SnSSe in #10, uniaxial [001] strain of +3%, laterally clamped by SevenNet-l3i5+D3(BJ) (machine-learned potential) => energy relative to the unstrained cell 6.034 meV/atom, uniaxial stress, positive in tension 2.515 GPa
CeOTe in #156, -0.8% isotropic strain within the (11-20) plane by PBE => net magnetic moment 0.02 μB/atom
LiAgNiF4 in #91 by r²SCAN => largest spin moment on one atom 1.750 μB
RhCoCuAl in #216 by PBE => net magnetic moment 0.27 μB/atom
ordered In0.75Ga0.25Te0.25Se0.75 in #156 by PET-OMat-S+D3(BJ) (machine-learned potential) => bulk modulus 28 GPa
ordered Sn0.5Ge0.5S in #31 by rev-vdW-DF2 => volume 22.7 Å³/atom
W3VS5Se3 in #156, +1% isotropic strain within the (0001) plane by PBEsol => density of states within about 0.4 eV of the Fermi level 0.180 states/eV per atom, spin polarisation near the Fermi level -14.18 %, largest spin moment on one atom 0.886 μB
Ti3VSi2Ge2 in #47, -1.6% isotropic strain within the (001) plane by r²SCAN => lattice constant a 3.522 Å, lattice constant b 4.367 Å, lattice constant c 7.585 Å, density 5.636 g/cm³, mean distance to the nearest neighbour 2.575 Å, shortest distance from V to its first shell of neighbours 2.552 Å
Co5NiSi3 in #38 by LDA (remark: doubtful: it includes the strain energy of another functional's geometry) => formation energy -0.45 eV/atom
ordered CdSe0.5Te0.5 in #160, -2.4% isotropic strain within the (0001) plane by PET-OMat-S+D3(BJ) (machine-learned potential) => energy relative to the unstrained cell 8.068 meV/atom, mean in-plane stress, positive in tension -1.748 GPa
rutile titanium(IV) oxide in #136, uniaxial [001] strain of +3%, laterally clamped by PBEsol => lowest optical phonon at the zone centre (negative if imaginary) -147.0 cm⁻¹, mean electronic relative permittivity 8.184, long-wavelength refractive index (mean over directions) 2.861; vs measured: unstrained TiO2 (rutile, P42/mnm): electronic permittivity = 7.37 (weighted mean over directions), refractive index = 2.903 (at 589 nm, higher of two principal indices)
Mn3Co3GaPb in #99 by PBEsol (remark: doubtful) => spin polarisation near the Fermi level -36.61 %